Simulation summary

- interstitial carbon close to the interface of SiO₂ with the (11̄00) face of 4H-SiC, 1.0 Å into the amorphous SiO2 from interface 2, bonded to 1 C + 1 O at charge +2, bonded to 1 C + 1 O + 1 Si at charge -2: HISS (remark: one site in one model; includes a wider rearrangement of the stack; the defect moves or rebonds away from this site; not converged with the cell's size; the same calculation in HSE06 missed its lab check) +2/0 trap level above the valence band edge of 4H-SiC 0.48 eV